| Compound | Space group | Theory | Result |
|---|---|---|---|
| B<sub>6</sub>CoCr<sub>9</sub> | I4/m | r2SCAN meta-GGA | smallest boron–boron separation d<sub>min</sub> 1.80 Å; nearest-neighbour Co–B distance 2.14 Å; nearest-neighbour Cr–B distance 2.17 Å |
| Ag<sub>2</sub>F<sub>2</sub>HgS | Cmcm | r2SCAN meta-GGA | nearest-neighbour Ag–F distance 2.14 Å; nearest-neighbour Hg–S distance 2.39 Å |
| Ba7PdBi2O2 | I4/mmm | r²SCAN+rVV10 | nearest-neighbour Ba–O distance 2.66 Å; nearest-neighbour Ba–Bi distance 3.57 Å; nearest-neighbour Ba–Pd distance 3.74 Å |
| CaLaPt2 | Amm2 | r2SCAN meta-GGA | smallest platinum–platinum separation d<sub>min</sub> 2.86 Å; nearest-neighbour La–Pt distance 2.98 Å; nearest-neighbour Ca–Pt distance 3.04 Å |
| Ag<sub>5</sub>Au<sub>3</sub> | Cmmm | r2SCAN meta-GGA | smallest silver–silver separation d<sub>min</sub> 2.90 Å; nearest-neighbour Ag–Au distance 2.90 Å; smallest gold–gold separation d<sub>min</sub> 2.90 Å |
| Ce2ZrTiN5 | Cmc21 | r2SCAN meta-GGA | nearest-neighbour Ti–N distance 1.91 Å; nearest-neighbour Zr–N distance 2.16 Å; nearest-neighbour Ce–N distance 2.31 Å |
| Ir<sub>2</sub>SrZn<sub>5</sub> | Immm | r2SCAN meta-GGA | nearest-neighbour Ir–Zn distance 2.42 Å; nearest-neighbour Sr–Ir distance 3.31 Å |
| YScNi | P21/m | r2SCAN meta-GGA | nearest-neighbour Sc–Ni distance 2.53 Å; nearest-neighbour Y–Ni distance 2.58 Å |